SnSiTe3 [P-31m]
functional: DFT (LDA)
average DOS within approximately ±0.4 eV of the Fermi level: 0.331 states/eV per atom

VAu5 [P2/m], +0.75% equibiaxial strain in (001)
functional: HSEsol
average DOS within approximately ±0.4 eV of the Fermi level: 0.276 states/eV per atom
maximum atom-resolved spin moment: 2.636 Bohr magnetons
elastic strain energy: 0.690 meV/atom
average in-plane stress (tensile positive): 1.001 GPa

HfTi2Te3H6 [Cm]
functional: DFT-PBEsol
average DOS within approximately ±0.4 eV of the Fermi level: 0.258 states/eV per atom
maximum zone-centre vibrational frequency of the computational cell: 1293 1/cm
alloy formation enthalpy from the R3m parent compounds HfTeH2 and TiTeH2: 9.503 meV/atom

CdSnSe [P3m1]
functional: DFT-HSE06
average DOS within approximately ±0.4 eV of the Fermi level: 0.292 states/eV per atom

ZnAu [R-3m], periodic 1/1 multilayer
functional: DFT-PBEsol
average DOS within approximately ±0.4 eV of the Fermi level: 0.290 states/eV per atom
ħω_p (directional average): 8.381 eV
unscreened plasma energy in the basal plane: 7.775 eV
Drude plasma frequency for light polarized along c: 9.477 eV
⟨ρλ⟩ (orientational average): 8.734 10⁻¹⁶ Ω m²
in-plane ρ0 × λ (⊥ c): 9.123 10⁻¹⁶ Ω m²

Pb7Si3C4 [R3m]
functional: DFT-PBEsol
average DOS within approximately ±0.4 eV of the Fermi level: 0.352 states/eV per atom

W2Mo2Si7Ge [I4mm]
functional: r2SCAN+SOC
average DOS within approximately ±0.4 eV of the Fermi level: 0.108 states/eV per atom

NbPdGa [Fmm2]
functional: HISS
average DOS within approximately ±0.4 eV of the Fermi level: 0.304 states/eV per atom